Computed values

crystal	space group	functional	result
monoclinic Ga₈InZn₂	Cm	DFT-r2SCAN	quadrupole coupling size (In) 169 MHz; highest NQR line (In) 27.8 MHz
monoclinic CsKOHI	P2₁/m	r2SCAN+rVV10	quadrupole coupling size (K) 1.83 MHz; highest NQR line (K) 0.914 MHz; field gradient Vzz (O) 14.2 ×10²¹ V/m²; field gradient's asymmetry (O) 0.03; quadrupole coupling size (O) 8.78 MHz; highest NQR line (O) 2.63 MHz
rhombohedral Zn₃CaCs₂F₁₂	R3̄m	DFT-r2SCAN	quadrupole coupling size (Ca) 2.89 MHz; highest NQR line (Ca) 0.619 MHz; field gradient Vzz (Zn) -0.93 ×10²¹ V/m²; field gradient's asymmetry (Zn) 0.38; quadrupole coupling size (Zn) 2.73 MHz; highest NQR line (Zn) 0.798 MHz
trigonal Ni₂ScCaGe₂	P3̄m1	DFT-r2SCAN	quadrupole coupling size (Sc) 10.4 MHz; highest NQR line (Sc) 2.23 MHz; field gradient Vzz (Ni) 4.38 ×10²¹ V/m²; field gradient's asymmetry (Ni) 0.00; quadrupole coupling size (Ni) 17.2 MHz; highest NQR line (Ni) 8.59 MHz